{"compound": "threefold oxygen vacancy next to both dopants in (Ta, Sr) co-doped HfO2 at Δμ(O) = −3 eV", "method": "VASP (HSE06 single points, Freysoldt)", "remark": "Fermi level 2 eV below the conduction edge", "formation energy [eV]": 2.74}